{"formula": "Sr2WInO6", "sg": "Fm-3m", "xc": "LDA (VWN)", "remark": "doubtful: the average over energy may be far from the value at the Fermi level itself, and can even change the other way", "DOS within ~0.2 eV of E_F [states/eV per atom]": 0.733}
{"formula": "LuV2", "sg": "P6/mmm", "xc": "HISS", "calculated energy band gap [eV]": 0.00}